| Compound | Space group | Method | Result | experiment |
|---|---|---|---|---|
| NbW2MoS8 | Pmm2, orthorhombic | rev-vdW-DF2 | calculated band gap Eg 0.00 eV | - |
| SiC | P3m1, trigonal | GFN1-xTB (tight binding) | bulk elastic modulus 201 GPa | SiC (phase not stated): bulk modulus = 227 GPa |